formula	system	theory	remark	binding energy (positive if bound) relative to interstitial F 7.1 Å into the Ge (Fermi level at the VBM of Ge) [eV]	binding energy (positive if bound) relative to interstitial F 7.1 Å into the Ge (Fermi level at mid-gap of Ge) [eV]	binding energy (positive if bound) relative to interstitial F 7.1 Å into the Ge (Fermi level at the CBM of Ge) [eV]
F-decorated •Ge≡Ge_3 center in the near-interface region of a SiO2/Ge(001) stack	1.0 angstroms inside the germanium from interface 2	r2SCAN	one site in one model; the site was built around H, so may be tight; a lower structure may be missing; not checked against measurements	1.53	1.27	1.01